{"compound": "gaseous InF3(SMe2)", "method": "PBE0-D3(BJ)", "shortest In-F bond in the coordination sphere of the central atom [Å]": 1.950, "longest center-to-ligand In-F distance [Å]": 1.964, "d_In-S (central atom-ligand bond) [Å]": 2.594, "intrinsic atomic orbital partial charge on the central indium [e]": 1.50, "Bader charge of the central In atom [e]": 1.98}